Computed values

At the DFT (PBEsol) level, the (100) surface plane of LaNi2Ge2 in I4/mmm, no. 139 (6.2 Å thin film) shows a WF of 3.87 eV. At the MACE-MPA-0 (machine-learned potential) level, germanium substituting for silicon (GeSi) in PbSiC2 in P-4m2, no. 115 (1-in-8 replacement) shows a ΔE_sub of 1.18 eV. At the DFT (PBE) level, TaNbN in P4/nmm, no. 129 shows an average volume per atom of 13.2 Å3/atom. According to DFT (PBEsol), the (11-20) surface plane of Si3C2Ge in P3m1, no. 156 (6.5 Å thin film) has a mean nearest-neighbour (NN) spacing of 1.942 Å, a slab thickness d between the centres of the outermost atoms of 6.078 Å and a smallest interatomic separation of 1.356 Å.